| crystal | space group | functional | total magnetic moment per atom [Bohr magnetons per atom] |
|---|---|---|---|
| CuScTe2 | P3m1 | r²SCAN+rVV10 | 0.00 |